When the BiITe/MoTe2 vdW heterojunction is calculated with r2SCAN+rVV10, the binding energy between the layers is 14.2 meV Å⁻², the separation between the two sheets is 3.76 angstrom and the interfacial dipole is 0.0279 eV.